According to r2SCAN on HSE06 geometries, the F_O–Mg_Al complex in theta-aluminum oxide (charge +1, spin 1/2, on the O site with 3 Al at a mean 1.83 Å and the Al site with 6 O at a mean 1.93 Å, about C1 symmetry, nucleus: O with 2 Al at 1.83 to 1.98 Å and 1 Mg at 2.10 Å, with the most spin) (remark: HSE06, which gave the structure, may spread the hole too far; in a test radical the isotropic part was over 25% off the all-electron value) has a ¹⁷O A_iso of -73.3 MHz and an axial component of the ¹⁷O hyperfine tensor, (A∥ − A_iso)/2 of -91.1 MHz.

At the PBEsol on HSE06 geometries level, the F_O–Y_Hf complex in ferroelectric orthorhombic hafnia (charge -1, spin 1/2, on the O site with 3 Hf at a mean 2.10 Å, about C1 symmetry, nucleus: O with 3 Hf at 2.05 to 2.17 Å and 1 Y at 2.91 Å, 2.17 Å from the atom with the most spin) (remark: this charge is never the stable one; the electron may be partly the host's own) shows a ¹⁷O A_iso of -9.40 MHz, an axial component of the ¹⁷O hyperfine tensor, (A∥ − A_iso)/2 of -5.02 MHz, a ¹⁷O nuclear quadrupole coupling e²Qq/h of 1.46 MHz and a Voronoi spin population of the atom of 0.065 electrons.

According to PBEsol on HSE06 geometries, the C_O–N_O complex in monoclinic zirconium dioxide (charge +2, spin 1/2, on the O site with 3 Zr at a mean 2.09 Å and the O site with 3 Zr at a mean 2.09 Å, about C1 symmetry, nucleus: O with 4 Zr at 2.09 to 2.32 Å, 4.09 Å from the atom with the most spin) has a ¹⁷O A_iso of -6.83 MHz, an axial component of the ¹⁷O hyperfine tensor, (A∥ − A_iso)/2 of -2.88 MHz, a ¹⁷O nuclear quadrupole coupling e²Qq/h of 0.66 MHz and a Voronoi spin population of the atom of 0.022 electrons.